Computed values

Crystal & Space group & Functional & Average volume per atom [Å³ per atom] \\
\hline
Ti24Li11N36 & P2/m & r²SCAN & 10 \\